With RPBE, we obtain for the Ru-substituted Σ27 (1 -4 1)/(-11 -4 5) asymmetric boundary (Al site, θ = 35.4°) of CsCl-type RuAl (minimum-energy configuration among those tested, 1.77 antisite atoms/nm²) (remark: not checked against measurements) a mean segregation energy per antisite atom (segregated state minus substitutional state in bulk RuAl) of -0.71 eV.